[r2SCAN ΔSCF on r2SCAN+rVV10 geometries] uncovered (0001) face of cobalt, surface Co atom (bonded to 9 Co, and to O of the adsorbate; level with the adsorbate-free surface's top heavy atom; one of 3 alike) beside reacted SOCl2 (split into S (on Co), O (on Co) and 2 × Cl (on Co)), areal coverage of 1.19 per square nanometer (remark: other products may be lower; about the mean of a spin-split line): ΔEB(Co 2p3/2) relative to the substrate line = 0.08 eV, initial-state contribution to the substrate-referenced cobalt 2p3/2 binding-energy shift = 0.05 eV, final-state contribution to the Co 2p3/2 core-level shift relative to the substrate peak = 0.03 eV